[HSE06 hybrid DFT] Si2N2O (Cmc21), B on Si's site next to N on O's site, charge 0, spin 1, about C1 symmetry, nucleus: B with 4 N at 1.55 to 1.59 Å, part of the defect, 1.59 Å from the atom with the most spin (remark: in a test radical the isotropic part was over 25% off the all-electron value): principal ¹¹B hyperfine value (smallest in size) = -10.6 MHz, principal ¹¹B hyperfine value (middle in size) = -17.6 MHz, principal ¹¹B hyperfine value (largest in size) = -17.8 MHz, core-polarization part of the isotropic ¹¹B hyperfine coupling = 1.93 MHz
[HSE06 hybrid DFT] h-BN (P63/mmc), Be on B's site next to N on B's site, at the measured lattice, charge 0, spin 1/2, about Cs symmetry, nucleus: B with 3 N at 1.43 to 1.46 Å, 2.48 Å from the atom with the most spin (remark: in a test radical the isotropic part was over 25% off the all-electron value): principal ¹¹B hyperfine value (smallest in size) = -1.61 MHz, principal ¹¹B hyperfine value (middle in size) = -2.94 MHz, principal ¹¹B hyperfine value (largest in size) = -7.28 MHz, core-polarization part of the isotropic ¹¹B hyperfine coupling = -2.16 MHz
[HSE06 hybrid DFT] zircon-type hafnium silicate, B(Si)-P(Si) pair, charge +1, spin 1/2, about Cs symmetry, nucleus: B with 4 O at 1.45 to 1.62 Å, part of the defect, 1.62 Å from the atom with the most spin (remark: in a test radical the isotropic part was over 25% off the all-electron value): principal ¹¹B hyperfine value (smallest in size) = -7.96 MHz, principal ¹¹B hyperfine value (middle in size) = -16.4 MHz, principal ¹¹B hyperfine value (largest in size) = -17.1 MHz, core-polarization part of the isotropic ¹¹B hyperfine coupling = 1.63 MHz
[HSE06 hybrid DFT] carbon (C) (#227), B(C)-Be(C) pair, charge 0, spin 1/2, about Cs symmetry, nucleus: B with 3 C at 1.53 to 1.54 Å and 1 Be at 2.03 Å, part of the defect, 2.82 Å from the atom with the most spin (remark: probably depends on the cell's size; in a test radical the isotropic part was over 25% off the all-electron value): principal ¹¹B hyperfine value (smallest in size) = -0.22 MHz, principal ¹¹B hyperfine value (middle in size) = -4.12 MHz, principal ¹¹B hyperfine value (largest in size) = -4.83 MHz, core-polarization part of the isotropic ¹¹B hyperfine coupling = -0.63 MHz